According to HSE06, Cl on O's site next to Mg on Al's site in α-Al2O3 [R-3c] (charge +1, spin 1/2, about C1 symmetry, nucleus: Mg with 4 O at 1.86 to 2.22 Å and 1 Cl at 2.32 Å, part of the defect, 2.62 Å from the atom with the most spin) (remark: this charge is never the stable one; the isotropic part lacks core polarization) has a ²⁵Mg HFC principal component Aii (smallest in magnitude) of 0.74 MHz, a ²⁵Mg HFC principal component Aii (middle in magnitude) of 1.33 MHz and a largest-magnitude principal value of the ²⁵Mg hyperfine tensor of 1.34 MHz.
According to harmonic transition-state theory on rev-vdW-DF2, Al(CH3)2Cl* → Al(CH3)Cl* + CH3* on F-precovered (9.8 nm⁻²) Al/Ir-terminated IrAl(110) (supercell area of 1.02 nm²) (remark: this method missed its lab check on clean surfaces' barriers; the layer has a lower arrangement that the search missed; the barrier may be too high, as the path starts above the reactants' lowest state; the saddle has no imaginary mode on a rigid slab; the surface itself rearranges; the layer rearranges into a higher form than its reference, and a lower one may exist; the search may have missed a lower arrangement of the layer; may include a further rebuilding of the surface; an earlier saddle may be higher; may be too fast, as any rise to the separated fragments isn't counted; further bonds break past the saddle) has a log₁₀ of the reaction probability per gas-surface collision at 300 °C, without blocking by the layer of 0.0.